DFT results

Crystal & Symmetry & Case & Functional & Remark & Result \\
\hline
amorphous Nb2O5 & - & one Ar atom, at one cell's bottleneck, in a ring of 7 Nb and 7 O atoms, centred 1.86 Å from the nearest atom of the undisturbed glass, closest contact Ar to O 2.46 Å & rev-vdW-DF2 on r2SCAN+rVV10 geometries & not checked against measurements; a learned potential made the glass; bonds of the glass change & barrier to permeation (highest point of the easiest path through the glass, relative to the free gas) 2.30 eV; barrier to diffusion (highest point of the easiest path through the glass, relative to the lowest site) 2.40 eV \\
pair of neutral O and Zn atoms in vacuum & - & lowest state found, φ defined by V(r) = (Z_1Z_2e²/4πε_0r)φ(r) & scalar-relativistic r2SCAN & not checked against measurements & screening function (0.125 Å apart) 0.413; screening function (0.15 Å apart) 0.356; screening function (0.2 Å apart) 0.269; screening function (0.25 Å apart) 0.210; screening function (0.3 Å apart) 0.170; screening function (0.35 Å apart) 0.137 \\
dangling bond of N3≡Ga• type near the SiO₂ interface with both polar faces of Al₀.₂₅Ga₀.₇₅N & - & 0.6 Å into the Al0.25Ga0.75N from interface 1, the metal face, (0001), of Al0.25Ga0.75N against SiO2, total charge +1, reaction: Ga-H + H on an anion → bare Ga + H2 & r²SCAN & one path at one site in one model; the reactants have a lower arrangement; only H's modes are counted, with one too many at the saddle; not checked against measurements & zero-point correction to the forward barrier (with hydrogen) -0.110 eV; zero-point correction to the forward barrier (with deuterium) -0.078 eV; zero-point correction to the reverse barrier (with hydrogen) -0.012 eV; zero-point correction to the reverse barrier (with deuterium) -0.008 eV; zero-point correction to the reaction energy (with hydrogen) -0.098 eV; zero-point correction to the reaction energy (with deuterium) -0.070 eV \\
wurtzite-type AlN with ytterbium substituted on 8.33% of the cation sites & - & σ = 0, monodomain, single SQS configuration, Al₄₄Yb₄N₄₈ & r²SCAN & not checked against measurements & elastic constant C11 364 GPa; elastic constant C12 139 GPa; elastic constant C13 115 GPa; elastic constant C33 329 GPa; elastic constant C44 112 GPa \\
InGaZnO4 & P2/m & Si on Ga's site next to a vacancy of O, with its cations ordered, in its lowest form at each charge & HSE06 & the pair may not be bound; not checked against measurements & change in formation energy at a hydrostatic volume change of -1.5% (charge +3, Fermi level at the valence band top) 142 meV; change in formation energy at a hydrostatic volume change of +1.5% (charge +3, Fermi level at the valence band top) -157 meV; change in formation energy at -2% biaxial strain in the (001) plane (charge +3, Fermi level at the valence band top) -583 meV; change in formation energy at +2% biaxial strain in the (001) plane (charge +3, Fermi level at the valence band top) 362 meV; change in formation energy at -1% strain under uniaxial stress along [100] (charge +3, Fermi level at the valence band top) -18 meV; change in formation energy at +1% strain under uniaxial stress along [100] (charge +3, Fermi level at the valence band top) 12 meV \\
otherwise H-covered Si(001)-2×1 & - & reaction SnH2* → Sn* + H2(g) (elimination from an adsorbed fragment; the group's H leaves with one of its own H atoms) bridging neighbouring atoms of two dimers in one row (Si and Si), 2.36 nm² cell & rev-vdW-DF2//r2SCAN+rVV10 & not checked against measurements & reaction energy (to the separated products) 0.03 eV; reaction energy (to the adsorbed products, before desorption) 0.34 eV \\
reaction MoCl₅(g) + 5/2 CH₃OH(g) → Mo(s) + 5/2 HCHO(g) + 5 HCl(g) & - & - & r2SCAN+rVV10//rev-vdW-DF2 & this method missed its lab check, putting depositions too far uphill & electronic reaction energy 4.10 eV; reaction free energy with each gas at 1 bar (200 °C) 0.95 eV; reaction free energy with each gas at 1 bar (300 °C) 0.43 eV; reaction free energy with each gas at 1 bar (400 °C) -0.08 eV \\
Ru(0001) (clean surface) & - & HfCl4 adsorbed on a full inhibitor layer of ethanethiol (bound by EtSH → C2H5S* + ½ H2; 6.3 per nm²), less one molecule per cell,, 1.57 nm² of surface per supercell & optB88-vdW//r2SCAN+rVV10 & not checked against measurements & molecular adsorption energy (negative if bound) -0.37 eV \\
NiSi & #62 & complex of two platinum atoms replacing two nickel atoms, MnP-type structure, 96-site supercell, pair separation 2.74 Å, lattice-site separation 2.65 Å, 3 shared host neighbors & r²SCAN & - & change in the relaxation volume on pairing -0.1 Å³; largest displacement of a host atom 0.17 Å; Bader charge of Pt (the lower of its 2 distinct values) -1.52 e; Bader charge of Pt (the higher of its 2 distinct values) -1.48 e; shortest Pt-Si distance (the lower of its 2 distinct values) 2.33 Å; shortest Pt-Si distance (the higher of its 2 distinct values) 2.41 Å \\
HfCl4 adsorbed on bare Ir(111) & - & coverage 0.98 per nm², intact & rev-vdW-DF2 & the same calculation in r2SCAN+rVV10 missed its lab check & adsorption energy (negative if bound) -1.83 eV \\
YTe2 & P4/nmm & r2SCAN structure & HSE06 + Boltzmann transport with a constant relaxation time & the same calculation in r2SCAN missed its lab check on Hall coefficients for a constant mean free path; without dispersion, so weakly bound layers or chains may lie too far apart; may not be converged; so anisotropic that a polycrystal's value can lie far from the mean; numerically unsure, as it hardly conducts in one direction & ordinary weak-field Hall coefficient at 295 K (negative if electron-like) (field along a) -17.1 ×10⁻¹⁰ m³/C; ordinary weak-field Hall coefficient at 295 K (negative if electron-like) (field along c) 0.831 ×10⁻¹⁰ m³/C; ordinary weak-field Hall coefficient at 295 K (negative if electron-like) (averaged over directions) -11.2 ×10⁻¹⁰ m³/C \\
silanol-terminated SiO₂ (α-cristobalite, (101) face) with 4.9 single ≡Si–OH sites per nm² & - & Cl atom (in Cl2HHfO; bonded to Hf; one of 2 alike) of the adsorbed product of the step O-HfCl3* + H2O → O-HfCl2(OH)* + HCl (earlier: HfCl4 binds at O-H and loses Cl as HCl), adsorbed at a surface density of 0.61 × 10¹⁴ per cm² & PBEsol ΔSCF on r2SCAN+rVV10 geometries & not checked against measurements; the product may have lower forms & core-level Cl 2p3/2 binding-energy shift (relative to Cl bonded to Hf in gaseous HfCl4) -1.19 eV \\
SiHCH₂CHCH₂(ads) → CH₂CHCH₂(ads) + SiH(ads) on PtSi(011) with Si termination, axes b < a < c & - & - & RPBE//rev-vdW-DF2 & not checked against measurements & reaction energy (each species adsorbed separately) 0.31 eV \\
Ta & #229 & free-standing (100) slab, 0.5 nm thick,, thickness of 3 atomic planes & RPBE on rescaled r2SCAN geometries & - & density of states at the Fermi level 0.874 states/(eV atom) \\
orthorhombic (Pca2_1) Hf₀.₅Zr₀.₅O₂(001) ferroelectric capacitor with Mo(110) electrodes at zero bias & - & 8 cation monolayers of ordered alloy strained +2% biaxially, misfit taken up by straining the bcc Mo, atomically abrupt interfaces, no domain walls, polarization referred to the cubic fluorite structure & r2SCAN+rVV10 & not checked against measurements & out-of-plane electric field in the film (negative if it opposes the polarization) -0.6 MV/cm \\
hydrolysis of the Ga–N bond in the GaN cluster model Ga(OH)₂(H₂O)-NH₂ by H2O in aqueous solution & - & model with 3 extra explicit waters, bond hydrolysis in pure water & r2SCAN-D4/SMD//B3LYP-D4 & this method missed its lab check; includes the metal's uptake of water; the metal may hold too few waters & Gibbs energy of the reactant complex relative to the separated reactants (25 °C) 4.4 kJ/mol; Gibbs energy of the transition state relative to the separated reactants (Ga-N breaks, 25 °C) 39.7 kJ/mol; Gibbs energy of the product complex relative to the separated reactants (25 °C) 1.0 kJ/mol \\
gas-phase NH₂ elimination from TiF₂(NH₂)⁻ yielding TiF₂⁻ & - & - & ωB97M-V//ωB97X-D3(BJ) & not checked against measurements; a ground state's spin is unsure; spin-contaminated & dissociation energy at 0 K 3.53 eV \\
fluorinated anatase TiO₂(101), with 10.3 F per nm² & - & reaction Ti* + 4 F* + 2 Al(CH3)3(g) → Ti vacancy + TiF2(CH3)2(g) + 2 AlF(CH3)2(g) at a top Ti atom (originally bonded to 4 O and 2 F), periodic surface cell, 1.16 nm² in area & rev-vdW-DF2//r2SCAN+rVV10 & r2SCAN+rVV10 missed its lab check on which materials etch & overall reaction energy per atom removed 2.98 eV \\
gas-phase dissociation CH2FCH=CH2 → allyl + F & - & parent molecule: 3-fluoropropene, allyl: allyl radical & ωB97M-V//ωB97X-D3(BJ) & not checked against measurements & bond dissociation energy at 0 K 4.17 eV \\
wurtzite AlN & #186 & Si-B pair (Si(Al)–B(Al)), charge +1, atom: N with 1 Si at 1.72 Å and 2 Al at 1.88 to 1.89 Å, 1.7 Å from the defect & r2SCAN ΔSCF & such values missed their lab check & core-level N 1s binding-energy shift (relative to the perfect crystal) 0.07 eV; initial-state part of the N 1s shift (relative to the perfect crystal) 0.25 eV; final-state (screening) part of the N 1s shift (relative to the perfect crystal) -0.18 eV \\
surface reaction SiICH₂CHCH₂* → SiCH₂CHCH₂* + I* on the Si-terminated MnP-type RhSi(011) surface (axes b < a < c) & - & - & rev-vdW-DF2 & not checked against measurements & reaction energy (each species adsorbed separately) -0.04 eV \\
the gas-phase reaction MoI3 → MoI2 + I & - & - & ωB97M-V//PBE0-D3(BJ) & not checked against measurements & reaction enthalpy at 298 K 229.1 kJ/mol \\
otherwise H-passivated 4H-SiC(000-1) surface with bilayer-high steps & - & reaction C3H8(g) → CH(CH3)2* + H* (dissociative adsorption) at two neighbouring atoms of a step's edge (bare Si and bare Si), slab model with a 2.62 nm² lateral cell & r2SCAN+rVV10 & not checked against measurements; a structure isn't fully relaxed; its electronic state is in doubt & adsorption energy before reaction (negative if bound) -0.31 eV; reaction energy (from the separated reactants to the product) -2.43 eV \\
zincite (ZnO) & - & Ge-for-Zn substitution (Ge(Zn)), q = +2, w/o free-carrier scattering, directional avg. & r2SCAN + T-matrix and Boltzmann transport & this method missed its lab check on dopants that give free carriers; the defect's scattering is probably a little low & lattice thermal conductivity at 300 K (1e17 defects/cm³) 48.1 W/(m K); lattice thermal conductivity at 300 K (1e18 defects/cm³) 47.9 W/(m K); lattice thermal conductivity at 300 K (1e19 defects/cm³) 46.5 W/(m K); lattice thermal conductivity at 300 K (1e20 defects/cm³) 37.2 W/(m K); lattice thermal conductivity at 300 K (1e21 defects/cm³) 17.9 W/(m K) \\